Simulation summary

With PBE, we obtain for Ag substituting for Mg (site 2 of 2) in Mg4GeSiO8 (P3m1) (12.5% Ag) a net magnetic moment of the simulation cell (spin only) of 1 μB and a maximum site-projected spin moment of 0.455 μB.

With LDA, we obtain for a Vac_Al⁰ center in AlPO4 (I-4) (under -1% of biaxial strain in the (001) plane, 30-atom cell) a net magnetic moment of the simulation cell (spin only) of 3 μB and a maximum site-projected spin moment of 0.595 μB.